Computed values

β-NaS (space group P63/mmc) by HSE06@PBE -> calculated bandgap energy 2.3 eV
FeTe (space group Cmme, No. 67), (001) biaxial strain, ε = -1.2% by DFT-LDA -> calculated bandgap energy 0.0 eV
Ge₂BiSb₃Te₈ (space group Cm, No. 8), uniaxially strained by +3% along [010] by DFT (PBE) -> calculated bandgap energy 0.0 eV
ordered Ge₁.₅Sn₁.₅N₄ (space group P6̄, No. 174) by DFT-LDA -> calculated bandgap energy 0.5 eV
ZnHgSeTe (space group P3m1, No. 156) by HSEsol -> calculated bandgap energy 0.5 eV
C15 Laves phase BaPd₂ (space group Fd3̄m, No. 227), (001) biaxial strain, ε = +2.4% by r2SCAN meta-GGA -> calculated bandgap energy 0.0 eV
Al₆P₅As (space group P3m1, No. 156), under biaxial strain of +2% in the (0001) plane, other dimensions fixed by HSE06@PBE -> calculated bandgap energy 2.1 eV
SrZrSb₂ (space group R3̄m, No. 166) by DFT (PBEsol) -> calculated bandgap energy 0.0 eV
ordered Sc₀.₅Al₀.₅N (space group C2/m, No. 12), (010) biaxial strain, ε = +1.6% by GW (G0W0 from PBE) -> calculated bandgap energy 2.0 eV
Ge3SO6 (space group Cmcm), at 1 GPa by DFT (PBE) -> calculated bandgap energy 2.7 eV
NiAuSi₄ (space group P4/mmm, No. 123), under 3 GPa by DFT (PBEsol) -> calculated bandgap energy 0.0 eV
AlBN₂ (space group P3m1, No. 156) by HSE06@PBE -> calculated bandgap energy 2.0 eV